According to r2SCAN meta-GGA, W substituting for Al at the Σ5 (310)[001] symmetric tilt grain boundary in L1_2-Al3Sc (Al-site substitution, d = 2.5 Å from the GB plane, GB area per solute 1.06 nm²) (remark: not checked against measurements) has a segregation energy from a substitutional site in bulk Al3Sc (negative if bound) of -1.03 eV.